Computed values

VNi₂P₃ (vanadium nickel phosphide) (space group #26)
functional: r2SCAN meta-GGA
E_p,mid/E_p,max of the three principal plasma energies: 0.96
total solar absorptance of a smooth, flat surface: 47 %
light transmittance τ_v of a layer of thickness 10 nm under daylight illumination: 25 %
plasmonic quality factor −ε_1/ε_2 at 633 nm: 0.00
reflectivity at 633 nm: 49 %
reflectivity difference ΔR between polarisations at λ = 633 nm: 3 points

Ti-Tl compound Ti₅Tl (space group #155)
functional: r2SCAN meta-GGA
E_p,mid/E_p,max of the three principal plasma energies: 1
total solar absorptance of a smooth, flat surface: 41 %
light transmittance τ_v of a layer of thickness 10 nm under daylight illumination: 17 %
plasmonic quality factor −ε_1/ε_2 at 350 nm: 0.29
reflectivity at 350 nm: 52 %
reflectivity difference ΔR between polarisations at λ = 350 nm: 0 points

Pd₆CuTe (palladium copper telluride) (space group #225)
functional: r2SCAN meta-GGA
E_p,mid/E_p,max of the three principal plasma energies: 1
total solar absorptance of a smooth, flat surface: 38 %
light transmittance τ_v of a layer of thickness 10 nm under daylight illumination: 22 %
plasmonic quality factor −ε_1/ε_2 at 633 nm: 0.15
reflectivity at 633 nm: 57 %
reflectivity difference ΔR between polarisations at λ = 633 nm: 0 points

lanthanum ditelluride (LaTe₂) (space group #28)
functional: r2SCAN meta-GGA
remark: only rough, in a semimetal
E_p,mid/E_p,max of the three principal plasma energies: 0.70

Mg-Au-In compound Mg₃Au₂In (space group #164)
functional: r2SCAN meta-GGA
E_p,mid/E_p,max of the three principal plasma energies: 1
total solar absorptance of a smooth, flat surface: 18 %
light transmittance τ_v of a layer of thickness 200 nm under daylight illumination: 0.00 %
plasmonic quality factor −ε_1/ε_2 at 555 nm: 1.94
reflectivity at 555 nm: 82 %
reflectivity difference ΔR between polarisations at λ = 555 nm: 9 points

Zr2Nb2C3 (space group C2/m)
functional: r2SCAN+rVV10
E_p,mid/E_p,max of the three principal plasma energies: 0.75
total solar absorptance of a smooth, flat surface: 49 %
light transmittance τ_v of a layer of thickness 10 nm under daylight illumination: 28 %
plasmonic quality factor −ε_1/ε_2 at 633 nm: 0.00
reflectivity at 633 nm: 48 %
reflectivity difference ΔR between polarisations at λ = 633 nm: 2 points

Sb8Te3 (space group R-3m)
functional: r2SCAN+rVV10
remark: only rough, in a semimetal
E_p,mid/E_p,max of the three principal plasma energies: 1

Ti₂Si₃ (titanium silicide) (space group #69)
functional: r2SCAN meta-GGA
E_p,mid/E_p,max of the three principal plasma energies: 0.85
total solar absorptance of a smooth, flat surface: 46 %
light transmittance τ_v of a layer of thickness 10 nm under daylight illumination: 25 %
plasmonic quality factor −ε_1/ε_2 at 633 nm: 0.00
reflectivity at 633 nm: 51 %
reflectivity difference ΔR between polarisations at λ = 633 nm: 15 points

Mn-Pt-Zn compound Mn₂Pt₅Zn (space group #123)
functional: r2SCAN meta-GGA
E_p,mid/E_p,max of the three principal plasma energies: 1
total solar absorptance of a smooth, flat surface: 39 %
light transmittance τ_v of a layer of thickness 10 nm under daylight illumination: 15 %
plasmonic quality factor −ε_1/ε_2 at 633 nm: 0.00
reflectivity at 633 nm: 61 %
reflectivity difference ΔR between polarisations at λ = 633 nm: 7 points

AgAu₅Si (silver gold silicide) (space group #123)
functional: r2SCAN meta-GGA
E_p,mid/E_p,max of the three principal plasma energies: 1
total solar absorptance of a smooth, flat surface: 24 %
light transmittance τ_v of a layer of thickness 10 nm under daylight illumination: 36 %
plasmonic quality factor −ε_1/ε_2 at 633 nm: 1.51
reflectivity at 633 nm: 79 %
reflectivity difference ΔR between polarisations at λ = 633 nm: 3 points

Pd-Cu-Al compound PdCu₅Al₂ (space group #123)
functional: r2SCAN meta-GGA
E_p,mid/E_p,max of the three principal plasma energies: 1
total solar absorptance of a smooth, flat surface: 24 %
light transmittance τ_v of a layer of thickness 200 nm under daylight illumination: 0.00 %
plasmonic quality factor −ε_1/ε_2 at 555 nm: 1.18
reflectivity at 555 nm: 68 %
reflectivity difference ΔR between polarisations at λ = 555 nm: 15 points

Ta3W (space group Immm)
functional: r2SCAN meta-GGA
E_p,mid/E_p,max of the three principal plasma energies: 0.87
total solar absorptance of a smooth, flat surface: 36 %
light transmittance τ_v of a layer of thickness 200 nm under daylight illumination: 0.00 %
plasmonic quality factor −ε_1/ε_2 at 555 nm: 0.00
reflectivity at 555 nm: 48 %
reflectivity difference ΔR between polarisations at λ = 555 nm: 4 points